DFT results

We ran r2SCAN+rVV10 on an SnS-type monolayer of Ge2STe (Ge and S above, Ge and Te below) (uniform polarization reversal at fixed lattice, s is the path length over all atoms) (remark: not checked against measurements; the gap closes away from the polar form, so it's sensitive to the k-mesh) and found that its E(s = 0.4 Å) − E(s = 0) is 205.4 meV per 4-atom cell, its E(s = 0.84 Å) − E(s = 0) is 288.0 meV per 4-atom cell, its E(s = 1.26 Å) − E(s = 0) is 259.1 meV per 4-atom cell, its E(s = 1.66 Å) − E(s = 0) is 101.7 meV per 4-atom cell, its E(s = 1.93 Å) − E(s = 0) is 211.6 meV per 4-atom cell and its E(s = 2.3 Å) − E(s = 0) is 299.8 meV per 4-atom cell.